First-principles data

sinoite (Si2N2O), complex formed by an interstitial hydrogen atom and an oxygen vacancy defect, charge +1, atom: N with 3 Si at 1.69 to 1.75 Å, 2.6 Å from the defect by HSE06 ΔSCF on r2SCAN geometries (remark: such values missed their lab check; the H fills the vacancy) → N 1s core-level shift relative to the perfect crystal 0.98 eV
zircon-type HfSiO4, substitutional copper impurity at the hafnium site, charge +1, spin 2, about C1 symmetry, nucleus: Hf with 8 O at 2.07 to 2.28 Å, 3.88 Å from the atom with the most spin by HSE06 hybrid DFT (remark: hardly checked against measurements for such a metal; a lower, rearranged state exists; the isotropic part lacks core polarization) → ¹⁷⁷Hf A-tensor eigenvalue of smallest magnitude -4.31 MHz, ¹⁷⁷Hf A-tensor eigenvalue of intermediate magnitude -4.59 MHz, principal component of A(¹⁷⁷Hf) with the largest absolute value -4.98 MHz
one H2 molecule on free-standing graphene with a divacancy rebuilt as three pentagons and three heptagons by r2SCAN+rVV10 (remark: r2SCAN+rVV10 missed its lab check on the few such cases measured; the molecule can also react with the sheet) → physisorption energy E_phys (negative if exothermic) -0.048 eV
reaction C6H6* → cyclo[CCHCHCHCHCH]* + H* on Si-terminated tetragonal WSi2(112) precovered with 14.5 Si per nm², A = 1.24 nm² by harmonic transition-state theory on optB88-vdW//rev-vdW-DF2 (remark: the same calculation in rev-vdW-DF2 missed its lab check on clean surfaces' barriers; the search may have missed a lower arrangement of the layer) → log10 of the probability of reaction per surface impingement from the gas at 300 °C -3.7
ZrSiO4 (I41/amd), F on O's site next to La on Zr's site, charge -1, spin 1/2, about Cs symmetry by r2SCAN on HSE06 geometries (remark: this charge is never the stable one) → total fluorine spin population 0.03 electrons, total lanthanum spin population 0.00 electrons, total oxygen spin population 0.18 electrons, total silicon spin population 0.02 electrons, total zirconium spin population 0.77 electrons
gaseous SiH3, name: silyl radical by binary-encounter-Bethe (BEB) theory on G0W0 levels//ωB97X-D3(BJ) (remark: this method missed its lab check) → maximum total ionisation cross section by electron impact 5.03 Å²
amorphous InGaZnO4 (cooled at 3 K/ps), O atom (bonded to 4 In; 2.65 Å from the defect) at an O vacancy with one H 3.6 Å away (charge -1; as H on metal; the missing O was bonded to 2 In and 1 Zn; the metals nearest to the vacant site are Zn at 1.4 Å, Ga at 1.5 Å, In at 2.4 Å, Zn at 2.9 Å and Zn at 3.5 Å) by r2SCAN meta-GGA (remark: such values missed their lab check; a learned potential made the glass; metals trap two of the electrons, and in HSE06 such forms are almost never as stable as charge +1) → C_Q(¹⁷O) -2.33 MHz, asymmetry parameter of the nuclear quadrupole interaction 0.87
gas-phase abstraction Ru(cod)(CO)3 + CH3 → Ru(cyclo[CH2CH2CHCHCH2CHCHCH])(CO)3 + CH4, cod: 1,5-cyclooctadiene by transition-state theory with Eckart tunneling on ωB97M-V//ωB97X-D3(BJ) (remark: not checked against measurements) → log10 P_rxn (per collision, T = 100 °C, high-pressure limit) -8.2, log10 P_rxn (per collision, T = 200 °C, high-pressure limit) -7.4, log10 P_rxn (per collision, T = 300 °C, high-pressure limit) -6.9, log10 P_rxn (per collision, T = 400 °C, high-pressure limit) -6.5
amorphous phase of In-Ga-Zn-O with 3:1:1 cation stoichiometry, In atom (bonded to 5 O and 1 H; to 6 O without the defect; 1.92 Å from the defect) at an O vacancy holding one H (charge -1; as H on metal; the missing O was bonded to 2 In and 2 Zn; nearest metals Zn at 1.9 Å, In at 2.2 Å, In at 2.3 Å, Zn at 2.3 Å and Zn at 3.0 Å) by LAK on r2SCAN geometries (remark: such values missed their lab check, which had only other elements; a learned potential made the glass; it may ionize in a larger cell; metals trap two of the electrons, and in HSE06 such forms are almost never as stable as charge +1; the sign means little, as η is near 1) → C_Q (e²qQ/h) of ¹¹⁵In -133 MHz
pristine (100) face of TiN, ordered monolayer of the thiol C11H25NS (R-SH → RS* + ½ H2, R = 11-aminoundecyl), coverage 3.2 molecules nm⁻², 2 per surface cell by optB88-vdW on rev-vdW-DF2 geometries (remark: not checked against measurements) → SAM formation energy per molecule vs the unfunctionalized surface and gas-phase precursor (negative if exothermic) -2.60 eV
reaction Mo((CH3)3CN)2Cl2* → Mo((CH3)3CN)Cl2* + (CH3)3CN* on Mo(110) precovered with 6.8 Cl per nm², A = 1.75 nm² by harmonic transition-state theory on r2SCAN+rVV10//rev-vdW-DF2 (remark: the same calculation in rev-vdW-DF2 missed its lab check on clean surfaces' barriers; may be too fast, as any rise to the separated fragments isn't counted) → log10 of the reactive sticking probability at 300 °C, assuming no blocking by the layer 0.0
C_S in free-standing monolayer 2H-MoS2 under 4% biaxial tensile strain by HSE06 hybrid DFT → stable charge state at midgap Fermi level 0.00 e, single stable charge state 0.00 e
Ge(111), each top Ge atom capped by one H, after adsorption of 1.6 HF nm⁻², cell area 1.25 nm² by r2SCAN+rVV10 (remark: a rebuilt layer, which a real surface needn't reach; this method missed its lab check on level shifts) → vacuum-referenced VBM of the slab's upper half -5.13 eV, CBM of the slab's upper half vs. vacuum -4.30 eV
gas-phase dissociation Ru(vtms)(CO)4⁺ → Ru(vtms)(CO)3⁺ + CO, vtms: vinyltrimethylsilane by ωB97M-V//ωB97X-D3(BJ) (remark: not checked against measurements; far from the other functionals) → energy of dissociation at 0 K 0.86 eV
gas-phase protolysis Pt(CH3)3Cp + HI → Pt(CH3)3I + CpH by PBE0-D3(BJ)//ωB97X-D3(BJ) (remark: the same calculation in ωB97M-V missed its lab check on activation energies) → ΔH‡(298 K) relative to separated reactants on the singlet surface 52.7 kJ mol⁻¹
the sublimation 1/4 Mg4(OiPr)4(Me)4(s) → MgC4H10O(g), molecular crystal, space group P2/c, 2 formula units per primitive cell by PBE0-D4//rev-vdW-DF2 (remark: the same calculation in rev-vdW-DF2 missed its lab check on differences between like compounds) → electronic sublimation energy (no vibrational corrections) 233.3 kJ mol⁻¹, enthalpy of sublimation at 298 K 228.0 kJ mol⁻¹
splitting of surface-bound CH3CH2CH2C into surface-bound CH3CH2CHC and one hydrogen adatom on the molybdenum/silicon-terminated (110) face of tetragonal MoSi2 by rev-vdW-DF2 → TS C···H distance (bond cleavage) 1.76 angstrom, modulus of the imaginary harmonic frequency of the transition structure on a rigid slab 645 cm-1, Q_ads^TS (Bader, net) -1.68 e, E_ZPE(TS) − E_ZPE(IS) -0.15 eV
ZrO2:(Sc,V) in the polar Pca2₁ phase, on 3.12% and 3.12% of cation sites respectively, zero stress, single Zr30ScVO64 SQS, homogeneous polarization switching via Pbcm, O ions crossing the cation planes by HSE06 on r2SCAN+rVV10 geometries (remark: not checked against measurements) → ferroelectric switching barrier 162.2 meV per formula unit
amorphous In-Zn-O with In:Zn = 2:1, In atom (with a share of the trapped electrons; neighbours O at 2.09, 2.23, 2.28 and 2.32 Å; nearest metal Zn at 3.12 Å; 2.8 Å from the defect) at interstitial H (charge -1; as a hydroxyl; nearest metals In at 2.4 Å, In at 2.6 Å, Zn at 2.7 Å, Zn at 2.7 Å and In at 2.8 Å) by LAK ΔSCF on r2SCAN geometries (remark: not checked against measurements; a learned potential made the glass; it may ionize in a larger cell; metals trap two of the electrons, and in HSE06 such forms are almost never as stable as charge +1; without the cell's charged background, about 0.2 eV higher per unit of positive charge) → In 3d BE shift vs. mean In BE of the defect-free film -1.09 eV
solid Ga2(C5H10N)2(Me)4 (C5H10N has SMILES [NH-]C1CCCC1), molecular crystal, space group P21, hypothetical packing copied from the Al analogue by rev-vdW-DF2 (remark: this method missed its lab check on differences between like compounds; melting and decomposition are ignored; this method overstates metal-organics' vapor pressures, on average over tenfold; this functional's sublimation energies depend on the pseudopotentials) → log10 of the vapor pressure in Pa at 25 °C -2.7, log10 of the vapor pressure in Pa at 75 °C 0.3, log10 of the vapor pressure in Pa at 125 °C 2.5, log10 of the vapor pressure in Pa at 175 °C 4.2, temperature at which the vapour pressure of the solid reaches 1 Torr 389 K
hydroxylated SrO-terminated (001) surface of tetragonal SrTiO3 with 3.3 Sr–Sr bridging OH/nm² and 3.3 lattice OH/nm², etch step *Ti + *OH + HF(g) + HF(g) → *Ti-F + HF(g) + H2O(g) (HF turning OH into H2O, with a second HF as the proton's relay, with its F going to Ti), cell area 1.21 nm² by rev-vdW-DF2//r2SCAN+rVV10 (remark: not checked against measurements; the surface is metastable, as it has a lower form) → E_rxn, isolated reactants to isolated products -0.30 eV
surface reaction IrF6(ads) + Si(ads) → IrF5(ads) + SiF(ads) on Ir(211) bearing 3.7 preadsorbed Si per nm², A = 1.09 nm² by harmonic transition-state theory on rev-vdW-DF2 (remark: this method missed its lab check on clean surfaces' barriers; it may split as it lands; only an estimate, as no saddle converged; may be too fast, as any rise to the separated fragments isn't counted) → log10 k_fwd (s⁻¹ per site, unit coverages) at 200 °C 6.6, log10 k_fwd (s⁻¹ per site, unit coverages) at 300 °C 7.6, log10 k_fwd (s⁻¹ per site, unit coverages) at 400 °C 8.3
oxidation of the germanium model compound Ge(GeH3)(OH)F–GeH3 at its Ge–Ge bond by the HO2⁻ anion in water, reactants plus 3 explicit H2O, etchant conc. 1 M, multistep oxidative route by ωB97M-V/C-PCM//B3LYP-D4 (remark: this method missed its lab check) → ΔG(separated reactants → reactant complex) at 25 °C -9.2 kJ mol⁻¹, Gibbs free energy of the first transition state (Ge-O bond formation) relative to the separated reactants at 25 °C 19.6 kJ mol⁻¹, Gibbs free energy of the intermediate (adduct) relative to the separated reactants at 25 °C -33.0 kJ mol⁻¹, ΔG of the product complex vs. separated reactants (25 °C) -406.8 kJ mol⁻¹
bare GaAs(111)A-(2×2), reaction PH3(g) → PH2* + H* (dissociative adsorption; PH2 goes to the Ga atom and H to the As atom) at two bonded surface atoms (bare Ga and bare As), surface supercell of 1.66 nm² by HSE06-D3(BJ)//r2SCAN+rVV10 (remark: not checked against measurements) → precursor-state adsorption energy before reaction (negative = bound) -0.64 eV, reaction energy from separated reactants to product -0.41 eV
InSb (F-43m) with Sn on 1.56% of the In sites (2.3×10²⁰ cm⁻³), periodic array of neutral dopants, at the undoped r2SCAN+rVV10 lattice, site symmetry -43m by r2SCAN meta-GGA (remark: not checked against measurements) → mean bond distance between the tin atom and its first neighbours 2.854 angstrom, displacement of the Sn atom from its ideal lattice site 0.00 angstrom, average nearest-neighbor distance of the replaced atom in the undoped crystal 2.824 angstrom
NbN (P-6m2), gold diffusing by the vacancy mechanism, substitutional on the Nb site, paired with a Nb vacancy, chemical potentials limited by the elemental phases or spontaneous vacancy formation, competing compounds neglected by r2SCAN meta-GGA (remark: this method missed its lab check; diffusion in real samples may be far faster) → Nb-rich activation energy for diffusion via equilibrium vacancies 5.90 eV, N-rich activation energy for diffusion via equilibrium vacancies 3.24 eV
a single Y adatom on Fe(100) by r2SCAN+rVV10 (remark: this method missed its lab check on barriers) → activation energy for adatom hopping along the easiest direction 0.165 eV, E_a (exchange mechanism, adatom with surface atom) 0.849 eV
the gas-phase dissociative ionization e⁻ + C5Me5H → C10H15⁺ (SMILES [CH2]C1=C(C)C(C)C(C)=C1C) + H + 2 e⁻, parent molecule: pentamethylcyclopentadiene by CCSD(T)//ωB97X-D3(BJ) → 0 K thermochemical threshold energy 10.39 eV
wz-GaN:Be,Zr with 25% Be and 25% Zr as percentages of all cation sites, cell and ions relaxed to zero stress, one Ga24Be12Zr12N48 SQS cell, single ferroelectric domain by HSE06 hybrid DFT (remark: not checked against measurements) → piezoelectric tensor component e33 1.84 C/m2, piezoelectric tensor component e31 -0.11 C/m2, piezoelectric tensor component e15 0.00 C/m2, effective piezoelectric stress coefficient e31,f of a clamped film -0.92 C/m2
single Al adatom at an Mg-substituted A-type step of Al(111), with every second edge atom replaced by Mg by transition-state theory on r2SCAN+rVV10 (remark: this method missed its lab check on barriers; the adatom is metastable, as it's lower once it enters or rearranges the surface; the added element's arrangement is assumed; the prefactor is assumed, and may be tenfold off; only a scale, as the barrier is under 3 kT) → push-out rate per path for descending the step at 250 °C 3.8e+11 s⁻¹, push-out rate per path for descending the step at 400 °C 6.4e+11 s⁻¹
CoSi (P213), freestanding (100) thin film (t = 1.1 nm), 20 at. layers, each face Co/Si-term. and cut 0.87 Å above next Co/Si layer, ordered N(ads) on top face, 5.2 at./nm², T = 300 K, I ∥ higher-conductance in-plane <100>, atomic-sphere-projected by r2SCAN meta-GGA (remark: magnetic here, unlike the bulk, perhaps spuriously; functionals differ widely on its moments; the adsorbed layer is unstable against desorbing as molecules) → layer-resolved ballistic conductance fraction (layer 6 from the top, Si plane) 0.5 %, layer-resolved ballistic conductance fraction (layer 7 from the top, Si plane) 0.5 %, layer-resolved ballistic conductance fraction (layer 8 from the top, Co plane) 6.4 %, layer-resolved ballistic conductance fraction (layer 9 from the top, Co plane) 9.0 %, layer-resolved ballistic conductance fraction (layer 10 from the top, Si plane) 0.5 %, layer-resolved ballistic conductance fraction (layer 11 from the top, Si plane) 0.5 %
Re-substituted ZnO (P63mc, Zn-site dopant fraction 2.78%, dopant concentration 1.2×10²¹ cm⁻³), periodic neutral dopants, r2SCAN lattice of the undoped material, dopant site symmetry 1, SOC not included by HSE06 on r2SCAN geometries (remark: not checked against measurements; another form is close in energy, and other methods may prefer it) → calculated mean energy of the minority-spin Re d level in the gap (above the valence band edge) 1.99 eV, calculated bottom of the minority-spin Re d level in the gap (above the valence band edge) 1.76 eV, calculated top of the minority-spin Re d level in the gap (above the valence band edge) 2.11 eV, filling of the minority-spin Re d level in the gap 100 %, share on Re of the minority-spin Re d level in the gap 30 %